DFT results

Compound; Symmetry; Functional; Remark; Static dielectric constant; measured
MgMoN2; P63/mmc; DFT-PBEsol; -; 15.5; -
titanium orthosilicate (TiSiO4); Cmmm; DFT-PBEsol; doubtful; 103.3; Ti0.5Si0.5O2 (alloy): static permittivity = 23 (sol-gel film calcined at 600 C, 0.5 kHz to 13 MHz, approximate)
HfNa2Cl2Br4; C2/m; DFT-r2SCAN; -; 7.0; -
Ba4BiTe2Br; I4/mmm; GAM; doubtful; 17.1; -